We ran r2SCAN on Tm8Ir3Au5 in Pm-3m (remark: 4f moments left out) and found that its net magnetization is 0.00 μB/atom. When YbAgSb in Pnma is calculated with PBE, the net magnetization is 0.00 μB/atom. We ran r2SCAN on hexagonal TmAgSi in P-62m, #189 (remark: 4f moments left out) and found that its net magnetization is 0.00 μB/atom. When Li4(PO4)F in P-1 is calculated with r2SCAN, the net magnetization is 0.00 μB/atom. When hexagonal Rb3Re3AuAs3 in P6_3/m, #176 is calculated with r2SCAN+rVV10, the net magnetization is 0.00 μB/atom. We ran r2SCAN on cubic Rb2AgScF6 in Fm-3m, #225 and found that its net magnetization is 0.00 μB/atom. When triclinic BaThTi2O6 in P-1, #2 is calculated with r2SCAN+U, the net magnetization is 0.00 μB/atom. We ran r2SCAN on tetragonal LaBe2C2 in P4/mbm, #127 and found that its net magnetization is 0.00 μB/atom. We ran r2SCAN on tetragonal BaMnNiAs2 in P4/nmm, #129 and found that its net magnetization is 0.00 μB/atom. We ran HSE06 on hexagonal KLiPO3F in P6_3, #173 and found that its net magnetization is 0.00 μB/atom. When MnTa2O6 in P42/mnm is calculated with r2SCAN+U, the net magnetization is 0.00 μB/atom. We ran r2SCAN+rVV10 on rhombohedral manganese bismuth telluride in R-3m, #166 and found that its net magnetization is 0.00 μB/atom. When rhombohedral CdZn(CO3)2 in R-3, #148 is calculated with r2SCAN, the net magnetization is 0.00 μB/atom. We ran r2SCAN+rVV10 on orthorhombic germanium telluride in Cmc2_1, #36 and found that its net magnetization is 0.00 μB/atom. We ran HSE06 on RbFeMo2O8 in P-3m1 and found that its net magnetization is 0.00 μB/atom. When tetragonal ThFeB4 in P4/mmm, #123 is calculated with r2SCAN, the net magnetization is 0.00 μB/atom. When orthorhombic MgNb2O4 in Pnnm, #58 is calculated with r2SCAN, the net magnetization is 0.00 μB/atom. When tetragonal CaMnC in P4_2/mmc, #131 is calculated with PBE, the net magnetization is 0.00 μB/atom. When tetragonal Gd2ZrPt5Se in I4/mmm, #139 is calculated with r2SCAN, the net magnetization is 0.00 μB/atom. When K4CoNiP4 in C2/m is calculated with r2SCAN+rVV10, the net magnetization is 0.00 μB/atom. When tetragonal HeCoF3 in I4_1/amd, #141 is calculated with r2SCAN+U, the net magnetization is 0.00 μB/atom. When Cu3Au-type MnPd3 is calculated with PBE, the net magnetization is 1.17 μB/atom. When rhombohedral technetium tribromide in R-3, #148 is calculated with r2SCAN+rVV10, the net magnetization is 0.50 μB/atom. When orthorhombic Rb2CrBr2Cl2 in Cmce, #64 is calculated with r2SCAN+U (remark: the magnetic order is undecided), the net magnetization is 0.57 μB/atom. When monoclinic TaMoO4 in P2/c, #13 is calculated with r2SCAN+rVV10, the net magnetization is 0.00 μB/atom. We ran r2SCAN+U on Li13Cr5O18 in C2/c (remark: the magnetic order is undecided) and found that its net magnetization is 0.19 μB/atom. We ran r2SCAN on tetragonal Au4TlIn4 in I422, #97 and found that its net magnetization is 0.00 μB/atom. When tetragonal SrCaF4 in P4/mmm, #123 is calculated with r2SCAN, the net magnetization is 0.00 μB/atom. We ran r2SCAN on rhombohedral rubidium hexafluoroniobate in R-3, #148 and found that its net magnetization is 0.00 μB/atom. When tetragonal Ca4UO5 in I4/m, #87 is calculated with r2SCAN+U, the net magnetization is 0.00 μB/atom. We ran r2SCAN0 on trigonal K2LiScF6 in P-3m1, #164 and found that its net magnetization is 0.00 μB/atom. We ran r2SCAN+rVV10 on monoclinic silicon phosphide in C2/m, #12 and found that its net magnetization is 0.00 μB/atom.